When a Zn atom (bonded to 4 O; to 5 O without the defect; 2.32 Å from the defect) at an O vacancy (charge +2; the missing O was bonded to 1 In and 3 Zn; nearest metals In at 2.1 Å, Zn at 2.3 Å, Zn at 2.5 Å, Zn at 2.8 Å and Ga at 3.4 Å) in amorphous In-Ga-Zn oxide (In:Ga:Zn = 1:1:2) is calculated with r2SCAN (remark: not checked against measurements; a learned potential made the glass; without the cell's charged background, about 0.2 eV higher per unit of positive charge; with the core hole its sign may differ), the Zn 1s BE shift (initial state only) vs. mean Zn BE of the defect-free film is 0.57 eV and the initial-state contribution to the Zn 1s binding energy shift, referenced to the same atom with no defect present is 0.50 eV.
We ran r2SCAN on a Zn atom (bonded to 4 O; 3.73 Å from the defect) at an O vacancy holding one H (charge -1; as H on metal; the missing O was bonded to 1 Ga and 3 Zn; nearest metals Zn at 1.5 Å, Zn at 1.6 Å, Zn at 1.8 Å, Zn at 2.0 Å and Zn at 3.3 Å) in amorphous ternary oxide containing gallium and zinc in a mole ratio of 1 to 2 (remark: not checked against measurements; a learned potential made the glass; metals trap two of the electrons, and in HSE06 such forms are almost never as stable as charge +1; without the cell's charged background, about 0.2 eV higher per unit of positive charge; with the core hole its sign may differ) and found that its Zn 1s BE shift (initial state only) vs. mean Zn BE of the defect-free film is -0.19 eV and its initial-state contribution to the Zn 1s binding energy shift, referenced to the same atom with no defect present is -0.31 eV.
We ran r2SCAN on a Zn atom (bonded to 3 O and 1 H; to 4 O without the defect; 1.82 Å from the defect) at an O vacancy holding one H (charge -1; as H on metal; the missing O was bonded to 2 In, 1 Ga and 1 Zn; nearest metals Zn at 1.8 Å, Ga at 1.9 Å, In at 2.0 Å, In at 2.6 Å and In at 3.8 Å) in amorphous InGaZnO4 with a low mass density of 5.24 g cm⁻³ (remark: not checked against measurements; a learned potential made the glass; it may ionize in a larger cell; metals trap two of the electrons, and in HSE06 such forms are almost never as stable as charge +1; without the cell's charged background, about 0.2 eV higher per unit of positive charge; with the core hole its sign may differ) and found that its Zn 1s BE shift (initial state only) vs. mean Zn BE of the defect-free film is 0.83 eV and its initial-state contribution to the Zn 1s binding energy shift, referenced to the same atom with no defect present is 0.19 eV.
We ran r2SCAN on a Zn atom (bonded to 4 O; to 5 O without the defect; 2.72 Å from the defect) at an O vacancy (charge +2; the missing O was bonded to 1 In, 1 Ga and 2 Zn; nearest metals Zn at 2.1 Å, In at 2.5 Å, Ga at 2.6 Å, Zn at 2.7 Å and Zn at 3.5 Å) in amorphous multicomponent oxide with In, Ga and Zn cations in a mole ratio of 4:2:3 (remark: not checked against measurements; a learned potential made the glass; includes a lasting rearrangement of the glass; without the cell's charged background, about 0.2 eV higher per unit of positive charge; with the core hole its sign may differ) and found that its Zn 1s BE shift (initial state only) vs. mean Zn BE of the defect-free film is -0.34 eV and its initial-state contribution to the Zn 1s binding energy shift, referenced to the same atom with no defect present is -0.20 eV.
We ran r2SCAN on a Zn atom (bonded to 4 O; 3.77 Å from the defect) at an O vacancy (charge +2; the missing O was bonded to 4 Zn; nearest metals Zn at 2.1 Å, Zn at 2.5 Å, Zn at 2.6 Å, Zn at 2.7 Å and Zn at 3.7 Å) in amorphous ternary oxide containing indium and zinc in a mole ratio of 1 to 5 (remark: not checked against measurements; a learned potential made the glass; includes a lasting rearrangement of the glass; without the cell's charged background, about 0.2 eV higher per unit of positive charge; with the core hole its sign may differ) and found that its Zn 1s BE shift (initial state only) vs. mean Zn BE of the defect-free film is 1.18 eV and its initial-state contribution to the Zn 1s binding energy shift, referenced to the same atom with no defect present is 0.23 eV.
We ran r2SCAN on a Zn atom (bonded to 4 O; 3.05 Å from the defect) at an O vacancy holding one H (charge -1; as H on metal; the missing O was bonded to 1 In, 1 Ga and 2 Zn; nearest metals Zn at 1.6 Å, In at 1.6 Å, Zn at 2.1 Å, Zn at 2.4 Å and Ga at 2.9 Å) in amorphous multicomponent oxide with In, Ga and Zn cations in a mole ratio of 1:1:4 (remark: not checked against measurements; a learned potential made the glass; it may ionize in a larger cell; metals trap two of the electrons, and in HSE06 such forms are almost never as stable as charge +1; without the cell's charged background, about 0.2 eV higher per unit of positive charge; with the core hole its sign may differ) and found that its Zn 1s BE shift (initial state only) vs. mean Zn BE of the defect-free film is 0.16 eV and its initial-state contribution to the Zn 1s binding energy shift, referenced to the same atom with no defect present is -0.15 eV.
When a Zn atom (bonded to 4 O; 2.69 Å from the defect) at an O vacancy (charge +2; the missing O was bonded to 3 In and 1 Zn; nearest metals In at 2.3 Å, In at 2.7 Å, Zn at 2.7 Å, In at 2.8 Å and In at 3.4 Å) in amorphous multicomponent oxide with In, Ga and Zn cations in a mole ratio of 5:1:3 is calculated with r2SCAN (remark: not checked against measurements; a learned potential made the glass; includes a lasting rearrangement of the glass; without the cell's charged background, about 0.2 eV higher per unit of positive charge; with the core hole its sign may differ), the Zn 1s BE shift (initial state only) vs. mean Zn BE of the defect-free film is 0.09 eV and the initial-state contribution to the Zn 1s binding energy shift, referenced to the same atom with no defect present is 0.15 eV.
We ran r2SCAN on a Zn atom (bonded to 4 O; 2.92 Å from the defect) at interstitial H (charge +1; as a hydroxyl; nearest metals Zn at 2.5 Å, In at 2.6 Å, Zn at 2.6 Å, Zn at 2.6 Å and Zn at 2.6 Å) in amorphous ternary oxide containing indium and zinc in a mole ratio of 1 to 3 (remark: not checked against measurements; a learned potential made the glass; without the cell's charged background, about 0.2 eV higher per unit of positive charge; with the core hole its sign may differ) and found that its Zn 1s BE shift (initial state only) vs. mean Zn BE of the defect-free film is 0.05 eV and its initial-state contribution to the Zn 1s binding energy shift, referenced to the same atom with no defect present is -0.03 eV.
We ran r2SCAN on a Zn atom (bonded to 4 O; 3.46 Å from the defect) at an O vacancy holding two H (charge +2; as one H on metal and a hydroxyl; the missing O was bonded to 1 In and 2 Ga; nearest metals Ga at 2.0 Å, In at 2.0 Å, Ga at 2.5 Å, Zn at 3.5 Å and Ga at 3.5 Å) in amorphous multicomponent oxide with In, Ga and Zn cations in a mole ratio of 2:3:1 (remark: not checked against measurements; a learned potential made the glass; without the cell's charged background, about 0.2 eV higher per unit of positive charge; with the core hole its sign may differ) and found that its Zn 1s BE shift (initial state only) vs. mean Zn BE of the defect-free film is -0.24 eV and its initial-state contribution to the Zn 1s binding energy shift, referenced to the same atom with no defect present is 0.07 eV.
When a Zn atom (bonded to 4 O; 3.39 Å from the defect) at an O vacancy holding one H (charge +1; as H on metal; the missing O was bonded to 3 In and 1 Zn; nearest metals In at 1.9 Å, In at 2.5 Å, Zn at 2.6 Å, In at 2.7 Å and In at 3.3 Å) in amorphous multicomponent oxide with In, Ga and Zn cations in a mole ratio of 2:1:1 is calculated with r2SCAN (remark: not checked against measurements; a learned potential made the glass; includes a lasting rearrangement of the glass; without the cell's charged background, about 0.2 eV higher per unit of positive charge; with the core hole its sign may differ), the Zn 1s BE shift (initial state only) vs. mean Zn BE of the defect-free film is -0.22 eV and the initial-state contribution to the Zn 1s binding energy shift, referenced to the same atom with no defect present is 0.16 eV.
We ran r2SCAN on a Zn atom (bonded to 4 O; 3.31 Å from the defect) at an O vacancy holding one H (charge +1; as H on metal; the missing O was bonded to 2 Ga and 2 Zn; nearest metals Ga at 1.9 Å, Zn at 2.1 Å, Zn at 2.5 Å, Ga at 3.0 Å and Zn at 3.1 Å) in amorphous In-Ga-Zn oxide (In:Ga:Zn = 1:3:6) (remark: not checked against measurements; a learned potential made the glass; without the cell's charged background, about 0.2 eV higher per unit of positive charge; with the core hole its sign may differ) and found that its Zn 1s BE shift (initial state only) vs. mean Zn BE of the defect-free film is -0.19 eV and its initial-state contribution to the Zn 1s binding energy shift, referenced to the same atom with no defect present is -0.16 eV.
When a Zn atom (bonded to 4 O; 3.77 Å from the defect) at an O vacancy (charge 0; the missing O was bonded to 2 In, 1 Ga and 1 Zn; nearest metals In at 1.9 Å, In at 2.2 Å, Ga at 2.4 Å, Zn at 3.0 Å and Zn at 3.4 Å) in amorphous multicomponent oxide with In, Ga and Zn cations in a mole ratio of 2:1:3 is calculated with r2SCAN (remark: not checked against measurements; a learned potential made the glass; includes a lasting rearrangement of the glass; with the core hole its sign may differ), the Zn 1s BE shift (initial state only) vs. mean Zn BE of the defect-free film is 0.38 eV and the initial-state contribution to the Zn 1s binding energy shift, referenced to the same atom with no defect present is 0.15 eV.
We ran r2SCAN on a Zn atom (bonded to 4 O; 2.45 Å from the defect) at interstitial H (charge +1; as a hydroxyl; nearest metals Zn at 2.4 Å, Zn at 2.5 Å, In at 2.6 Å, Ga at 2.6 Å and In at 2.7 Å) in amorphous multicomponent oxide with In, Ga and Zn cations in a mole ratio of 1:3:2 (remark: not checked against measurements; a learned potential made the glass; without the cell's charged background, about 0.2 eV higher per unit of positive charge; with the core hole its sign may differ) and found that its Zn 1s BE shift (initial state only) vs. mean Zn BE of the defect-free film is -0.39 eV and its initial-state contribution to the Zn 1s binding energy shift, referenced to the same atom with no defect present is 0.07 eV.
We ran r2SCAN on a Zn atom (bonded to 4 O; 3.98 Å from the defect) at an O vacancy holding one H (charge +1; as H on metal; the missing O was bonded to 2 In and 1 Zn; nearest metals In at 2.0 Å, Zn at 2.1 Å, In at 2.2 Å, In at 3.1 Å and Zn at 3.7 Å) in amorphous ternary oxide containing indium and zinc in a mole ratio of 1 to 1 (remark: not checked against measurements; a learned potential made the glass; without the cell's charged background, about 0.2 eV higher per unit of positive charge; with the core hole its sign may differ) and found that its Zn 1s BE shift (initial state only) vs. mean Zn BE of the defect-free film is 0.03 eV and its initial-state contribution to the Zn 1s binding energy shift, referenced to the same atom with no defect present is 0.04 eV.
When a Zn atom (bonded to 5 O; 3.71 Å from the defect) at an O vacancy holding two H (charge +2; as one H on metal and a hydroxyl; the missing O was bonded to 2 In and 2 Zn; nearest metals Zn at 1.9 Å, In at 2.0 Å, In at 2.3 Å, Zn at 3.0 Å and Zn at 3.5 Å) in amorphous ternary oxide containing indium and zinc in a mole ratio of 1 to 2 is calculated with r2SCAN (remark: not checked against measurements; a learned potential made the glass; without the cell's charged background, about 0.2 eV higher per unit of positive charge; with the core hole its sign may differ), the Zn 1s BE shift (initial state only) vs. mean Zn BE of the defect-free film is 0.02 eV and the initial-state contribution to the Zn 1s binding energy shift, referenced to the same atom with no defect present is 0.13 eV.
We ran r2SCAN on a Zn atom (bonded to 4 O; 3.00 Å from the defect) at an O vacancy holding one H (charge -1; as H on metal; the missing O was bonded to 2 In and 2 Zn; nearest metals In at 1.3 Å, In at 1.7 Å, In at 2.8 Å, Zn at 3.8 Å and Ga at 3.8 Å) in amorphous multicomponent oxide with In, Ga and Zn cations in a mole ratio of 3:1:2 (remark: not checked against measurements; a learned potential made the glass; metals trap two of the electrons, and in HSE06 such forms are almost never as stable as charge +1; without the cell's charged background, about 0.2 eV higher per unit of positive charge; with the core hole its sign may differ) and found that its Zn 1s BE shift (initial state only) vs. mean Zn BE of the defect-free film is -0.56 eV and its initial-state contribution to the Zn 1s binding energy shift, referenced to the same atom with no defect present is 0.07 eV.
We ran r2SCAN on a Zn atom (bonded to 5 O; to 4 O without the defect; 3.77 Å from the defect) at interstitial H (charge -1; as a hydroxyl; nearest metals Zn at 2.3 Å, In at 2.5 Å, Zn at 2.5 Å, In at 2.6 Å and Ga at 2.7 Å) in amorphous multicomponent oxide with In, Ga and Zn cations in a mole ratio of 2:1:2 (remark: not checked against measurements; a learned potential made the glass; it may ionize in a larger cell; metals trap two of the electrons, and in HSE06 such forms are almost never as stable as charge +1; includes a lasting rearrangement of the glass; without the cell's charged background, about 0.2 eV higher per unit of positive charge; with the core hole its sign may differ) and found that its Zn 1s BE shift (initial state only) vs. mean Zn BE of the defect-free film is -0.07 eV and its initial-state contribution to the Zn 1s binding energy shift, referenced to the same atom with no defect present is -0.18 eV.
We ran r2SCAN on a Zn atom (bonded to 5 O; 3.95 Å from the defect) at an O vacancy (charge 0; the missing O was bonded to 1 Ga and 3 Zn; nearest metals Zn at 1.5 Å, Ga at 1.7 Å, Zn at 1.8 Å, Zn at 2.5 Å and Ga at 3.3 Å) in amorphous ternary oxide containing gallium and zinc in a mole ratio of 1 to 1 (remark: not checked against measurements; a learned potential made the glass; with the core hole its sign may differ) and found that its Zn 1s BE shift (initial state only) vs. mean Zn BE of the defect-free film is -0.62 eV and its initial-state contribution to the Zn 1s binding energy shift, referenced to the same atom with no defect present is 0.00 eV.
When a Zn atom (bonded to 4 O; to 5 O without the defect; 2.66 Å from the defect) at an O vacancy (charge +2; the missing O was bonded to 2 In and 2 Zn; nearest metals Zn at 2.2 Å, Zn at 2.7 Å, In at 2.9 Å, Ga at 3.1 Å and Ga at 3.1 Å) in amorphous In-Ga-Zn oxide (In:Ga:Zn = 3:1:1) is calculated with r2SCAN (remark: not checked against measurements; a learned potential made the glass; without the cell's charged background, about 0.2 eV higher per unit of positive charge; with the core hole its sign may differ), the Zn 1s BE shift (initial state only) vs. mean Zn BE of the defect-free film is -0.10 eV and the initial-state contribution to the Zn 1s binding energy shift, referenced to the same atom with no defect present is 0.01 eV.
We ran r2SCAN on a Zn atom (bonded to 5 O; to 6 O without the defect; 2.55 Å from the defect) at an O vacancy holding one H (charge -1; as H on metal; the missing O was bonded to 4 In; nearest metals Ga at 1.7 Å, In at 1.7 Å, In at 1.8 Å, In at 3.2 Å and Zn at 3.6 Å) in amorphous In-Ga-Zn oxide (In:Ga:Zn = 4:1:1) (remark: not checked against measurements; a learned potential made the glass; it may ionize in a larger cell; metals trap two of the electrons, and in HSE06 such forms are almost never as stable as charge +1; without the cell's charged background, about 0.2 eV higher per unit of positive charge; with the core hole its sign may differ) and found that its Zn 1s BE shift (initial state only) vs. mean Zn BE of the defect-free film is -0.34 eV and its initial-state contribution to the Zn 1s binding energy shift, referenced to the same atom with no defect present is -0.06 eV.